Formula; Symmetry; Case; Theory; Result
orthorhombic Pb2IBr2Cl; Pmc2_1, #26; -; r2SCAN+rVV10; electron effective mass 0.71 m_e
rhombohedral scandium zirconium nitride (ScZrN2); R-3m, #166; -; anisotropic Eliashberg theory in PBEsol; superconducting temperature by anisotropic Eliashberg theory 2.1 K
rhombohedral KGeP; R3m, #160; -; r2SCAN+rVV10; "density 3.18 g/cm³; energy above competing phases 27 meV/atom; cohesive energy 3.23 eV/atom"
orthorhombic Y-Pd-Ga compound YPdGa2; Cmcm, #63; -; r2SCAN meta-GGA; "mean absorption of a small sphere in water from 700 to 1350 nm 5.7 μm² per μm³; mean absorption of a small sphere in water from 400 to 700 nm 17.7 μm² per μm³"
RhF3; R-3c; temperature: 300; DFT (PBEsol); "lattice thermal conductivity in its best direction at 300 K by the Boltzmann equation in PBEsol 33.73 W/(m K); lattice thermal conductivity in PBEsol at 300 K in the worst direction 20.57 W/(m K); ratio of the lattice thermal conductivity in PBEsol at 300 K in the best direction to that in the worst 1.6; mean lattice thermal conductivity with one isotope of each element at 300 K by the Boltzmann equation in PBEsol 24.96 W/(m K); mean width of the phonons, as a share of their frequency, at 300 K by the Boltzmann equation in PBEsol 2.0 %; free path beyond which half of the heat is carried at 300 K by the Boltzmann equation in PBEsol 65.7 nm"
trigonal lithium magnesium antimonide (LiMg4Sb3); P-31m, #162; -; r2SCAN+rVV10; computed least direct gap 0.43 eV
tetragonal thorium ruthenium silicide (ThRu2Si2); I4/mmm, #139; -; r2SCAN, from the Fermi surface; mean plasma frequency 4.50 eV
tetragonal calcium hydride iodide (CaHI); P4/nmm, #129; -; DD-r2SCANH with spin-orbit coupling; computed band gap 4.85 eV
trigonal Y2PBr2; P-3m1, #164; -; rev-vdW-DF2; magnetic moment 0.00 μB/atom
LuTaW4; F-43m; -; isotropic Eliashberg theory in PBEsol; superconducting temperature by isotropic Eliashberg theory 0.0 K
NaLi5Sn2; R3m; -; r2SCAN meta-GGA; "width of the clear window above the lowest plasmon 0.00 eV; width of the hyperbolic range of photon energy 0.00 eV; chroma C* 49; lightness L* 45; redness a* 28; yellowness b* -40"
orthorhombic iron iridium boride (FeIrB4); Pmm2, #25; -; r2SCAN meta-GGA; computed band gap 0.00 eV